First-principles data

PBEsol on r2SCAN geometries run on m-HfO2(-111) fluorinated to 18.3 F atoms/nm², one impact of a neutral 25 eV Cl atom, normal incidence, aimed 0.1 Å from the highest Hf atom, on a line passing 0.54 Å from an F 1.8 Å above the top and 0.10 Å from an Hf at the top, slab at 0 K (remark: not checked against measurements; one trajectory, not a mean) finished: net energy change after the Cl impact: relaxed slab with the Cl plus whatever left it at rest, minus pristine slab plus free Cl = 2.83 eV
PBEsol on r2SCAN geometries run on hydroxylated α-cristobalite SiO2(101) surface (4.9 ≡Si–OH per nm²) with HCl added at 4.9 per nm², one impact of a neutral 25 eV Ar atom, along the normal, straight-in line passing 1.69 Å from H (z = +0.7 Å) and 1.79 Å from O (z = 0), z from the top, slab at 0 K (remark: not checked against measurements; a longer run might end differently; one trajectory, not a mean; too near zero to tell its sign) finished: net impact-induced energy change after slab relaxation, counting departed species at rest and taking the unimpacted slab plus free projectile as zero = 0.05 eV
RPBE on r2SCAN geometries run on Si0.5Ge0.5(100)-(2×1), with one Cl on each dimer atom, one impact of a neutral 25 eV Xe atom, incident along the normal, aimed at a point 0.1 Å from the highest Si atom, on a line that passes 0.64 Å from Cl 1.9 Å above the top and 0.10 Å from Si at the top, slab at 0 K (remark: not checked against measurements; one trajectory, not a mean) finished: net impact-induced energy change after slab relaxation, counting departed species at rest and taking the unimpacted slab plus free projectile as zero = 5.23 eV
r2SCAN+rVV10 on r2SCAN geometries run on p(2×2)-reconstructed Si(100) (initially bare, buckled dimers) after an uptake of 13.5 F atoms nm⁻², one impact of a neutral 50 eV Ar atom, incident at 55° from the normal, on a line that passes 1.98 Å from F 1.0 Å above the top and 0.81 Å from F 0.9 Å above the top, slab at 0 K (remark: not checked against measurements; the slab is thin for this impact; one trajectory, not a mean) finished: net impact-induced energy change after slab relaxation, counting departed species at rest and taking the unimpacted slab plus free projectile as zero = 7.70 eV